With LDA, we obtain for orthorhombic Pb3ZrTi2O9 (space group Cmmm) a ΔE_f of -2.71 eV per atom.
Calculations on cubic Rb2LiSbI6 (space group Fm-3m) with PET-OMat-S (machine-learned potential) yield a ΔE_f of -1.08 eV per atom.
Calculations on GeSSe (space group P3m1) with PBE+D3(BJ) yield a ΔE_f of -0.23 eV per atom.
With PBEsol, we obtain for trigonal LaY2ScO6 (space group P3m1) a ΔE_f of -3.53 eV per atom.
Calculations on thallium indium sulfide-III with SevenNet-0 (machine-learned potential) yield a ΔE_f of -0.54 eV per atom.
With PET-OMat-S (machine-learned potential), we obtain for w-BN (space group P63mc) a ΔE_f of -1.25 eV per atom. Experiment gives it a formation enthalpy of -262 kJ/mol (w-BN (wurtzitic), 298 K, derived from measured w-BN to h-BN transformation enthalpy, differential scanning calorimetry).
With PBEsol, we obtain for rhombohedral Sn3Si4Ge7 (space group R3m) (R3m chemical order, 43% hetero-pairs) a ΔE_f of 0.08 eV per atom.
With r²SCAN, we obtain for orthorhombic ordered Cd0.5Mg0.5S0.5Se0.5 (space group Pmm2) (remark: doubtful: it includes the strain energy of another functional's geometry) a ΔE_f of -1.16 eV per atom.
With PBE, we obtain for Ag6AlSb (space group Pmm2) a ΔE_f of -0.01 eV per atom.
With PBE+D3(BJ), we obtain for monoclinic VPtS2Se2 (space group P2/m) a ΔE_f of -0.52 eV per atom.
Calculations on tetragonal GdRu4Ga8 (space group I4/mmm) with PBEsol yield a ΔE_f of -0.37 eV per atom.
With PBE, we obtain for rhombohedral Nb3Mn3Al2 (space group R3m) a ΔE_f of -0.14 eV per atom.
With PBE, we obtain for monoclinic ordered AlSe0.25S0.75 (space group Pm) (remark: doubtful: it includes the strain energy of another functional's geometry) a ΔE_f of -0.78 eV per atom.
Calculations on tetragonal InPS4 (space group I-4) with PBEsol yield a ΔE_f of -0.50 eV per atom.
With LDA, we obtain for NiCo3Si4 (space group R3) (remark: doubtful: it includes the strain energy of another functional's geometry) a ΔE_f of -0.74 eV per atom.
Calculations on BaAl2HfO6 (space group R32) with vdW-DF (remark: doubtful: it includes the strain energy of another functional's geometry) yield a ΔE_f of -3.08 eV per atom.
With RPBE, we obtain for monoclinic PtPd3Ge4 (space group Pm) (remark: doubtful: it includes the strain energy of another functional's geometry) a ΔE_f of -0.40 eV per atom.
With MACE-MPA-0 (machine-learned potential), we obtain for HfZrTi2O8 (space group P-4m2) a ΔE_f of -3.27 eV per atom.
Calculations on HfTaN (space group Pm) (Pm order with 42% unlike pairs) with PBEsol yield a ΔE_f of -1.24 eV per atom.
With PBE+U, we obtain for BaEuGe4P4 (space group P42mc) a ΔE_f of -0.51 eV per atom.
Calculations on SnO2 (space group P63/mmc) with r²SCAN yield a ΔE_f of -1.35 eV per atom. Measurements on SnO2 (tetragonal, P42/mnm) find a formation enthalpy of -580.7 kJ/mol, or -2.006 eV/atom (298 K).
Calculations on Fe3Pt (space group R-3m) with MACE-MPA-0 (machine-learned potential) yield a ΔE_f of -0.03 eV per atom.
With TPSS, we obtain for orthorhombic TiZr2NbSi4 (space group Pmm2) (remark: doubtful: it includes the strain energy of another functional's geometry) a ΔE_f of -0.56 eV per atom.
Calculations on orthorhombic Ag5PdSn2 (space group Pmm2) with revPBE (remark: doubtful: it includes the strain energy of another functional's geometry) yield a ΔE_f of -0.09 eV per atom.
Calculations on tetragonal ordered Ba0.5Ca0.5SnO3 (space group P4/mmm) with PBEsol yield a ΔE_f of -2.27 eV per atom.
Calculations on orthorhombic RuCo2PdSi8 (space group Pmmm) with LDA (remark: doubtful: it includes the strain energy of another functional's geometry) yield a ΔE_f of -0.47 eV per atom.
Calculations on tetragonal Sn3CdO4 (space group P4mm) with PBE+D3(BJ) yield a ΔE_f of -1.22 eV per atom.
Calculations on trigonal W2NbCN2 (space group P3m1) with PET-OMAD-S (machine-learned potential) yield a ΔE_f of -0.57 eV per atom.
With LDA, we obtain for cubic Ti4Co7Ge6 (space group Im-3m) a ΔE_f of -0.63 eV per atom.
With LDA, we obtain for rhombohedral ordered AlP0.5As0.5 (space group R3m) a ΔE_f of -0.54 eV per atom.
With MS2, we obtain for W2MoGe2Si4 (space group C2/m) (remark: doubtful: it includes the strain energy of another functional's geometry) a ΔE_f of -0.20 eV per atom.
Calculations on hexagonal ReMoS4 (space group P-6m2) with LDA (remark: doubtful: it includes the strain energy of another functional's geometry) yield a ΔE_f of -0.78 eV per atom.